Computed values

When Al4Ni3Ti (1 0 0) (I4/mmm) (slab thickness = 7.7 Å) is calculated with hybrid DFT (HSE06), the DOS within ~0.2 eV of EF is 0.376 states/eV per atom, the degree of spin polarisation around EF is -6.36 % and the maximum local spin moment is 1.452 μB. When the (010) surface of InTiF5 (Imm2) (13.4 Å film) is calculated with HSE12, the computed minimum direct band gap is 2.875 eV. We ran DSH on Cd6Se5Te (Pmm2) and found that its computed largest energy gap near the Fermi level is 1.552 eV and its computed E_LUMO − E_HOMO is 1.552 eV. When AlCa2Ga3Mg10 (C2) is calculated with DFT (PBEsol), the average nearest-neighbor distance around Ga (CN = 9) is 2.904 Å and the average nearest-neighbor distance around Al (CN = 9) is 2.941 Å. We ran DFT (r2SCAN) on CuIn2Sb2 (P2_1/c) and found that its E_form is 0.01 eV atom⁻¹. When substitutional P on the S site (next to 3 Sn) in HfS2Se2Sn (C2/m) (1 in every 8 substituted) is calculated with r2SCAN+D3(BJ) (remark: doubtful), the net spin magnetization integrated over the cell is 1 μB and the maximum local spin moment is 0.317 μB. When the (0 0 1) surface of UAs (uranium arsenide) (Fm-3m) (slab thickness = 14.2 Å) is calculated with rVV10, the maximum local spin moment is 2.062 μB. We ran BLYP on a neutral O interstitial in Ni2O7Y2 (Fd-3m) (44-atom simulation cell) and found that its computed largest energy gap near the Fermi level is 0.377 eV and its computed E_LUMO − E_HOMO is 0.377 eV. We ran MACE-MPA-0 (machine-learned potential) on Cu4O6PbSr (C2/m) (remark: doubtful: the cell and its end members may not have kept one structure) and found that its excess enthalpy over a mechanical mixture of Cmmm SrCu2O3 and Cmmm PbCu2O3 is -2.709 meV per atom. When a neutral Te interstitial in Pb7S3Se3Te (P1) (relative to the pure elements, supercell of 28 atoms) is calculated with MACE-MPA-0 (machine-learned potential), the energy of formation is 1.73 eV. When Zr5W (P-1) is calculated with DFT (r2SCAN), the DOS within ~0.4 eV of EF is 1.256 states/eV per atom. We ran PET-OMAD-S (machine-learned potential) on Al3Pd (1 0 0) (Pnma) (slab thickness = 6.7 Å) and found that its surface energy per unit area is 1.29 J m⁻².